Calculated properties

crystal; space group; method; enthalpy of formation [eV/atom]
HfTa3Nb4; P4/mmm; PET-OMat-S (machine-learned potential); 0.04